Calculated properties

A neutral Se interstitial in rhombohedral Sb2Se3 [R-3m] (35-atom cell, Sb-rich) was studied in PBE+D3(BJ), where its energy of formation equals 2.20 eV. Neutral antisite lithium on the tantalum sublattice (Li_Ta) in ferroelectric LiO3Ta [R3c] (supercell of 40 atoms) was studied in r²SCAN+D3(BJ), where its total spin magnetic moment of the cell equals 4 Bohr magnetons and its maximum local spin moment equals 0.884 Bohr magnetons. Within bond-order (force field), CdTe2Zn [I-42d] is found to have a volume per atom of 30.5 Å³ per atom. Within PBE0, GeHfO8Si2 [P-1] is found to have a theoretical energy gap of 5.08 eV. Within HSE06@PBE, Al8As3P4Sb [R3m] is found to have a theoretical energy gap of 1.47 eV. A neutral F interstitial in LiLa4CuO8 [Cmmm] (28-atom cell) was studied in DFT-LDA (remark: doubtful), where its theoretical largest energy gap near the Fermi level equals 0.931 eV and its theoretical energy gap between occupied and unoccupied states equals 0.000 eV. AlRuW [P3m1] was studied in GGA-PBEsol, where its D(E) averaged from about 0.2 eV below to about 0.2 eV above E_F equals 0.750 states/eV per atom and its mean Fermi velocity ⟨v_F⟩ equals 3.921 10⁵ m/s. The (11-20) surface of TiCrC2 [R-3m] (7.3 Å film) was studied in DFT-LDA (remark: doubtful), where its WF equals 4.70 eV.